According to PET-OMat-S (machine-learned potential), ZrTi5N6 (P-3m1) (remark: without LO-TO splitting) has a maximum zone-center phonon frequency (no LO-TO splitting) of 572 cm^-1. At the DFT-PBEsol level, Ti2PbBaO6 (Amm2) (remark: without LO-TO splitting) shows a maximum zone-center phonon frequency (no LO-TO splitting) of 680 cm^-1.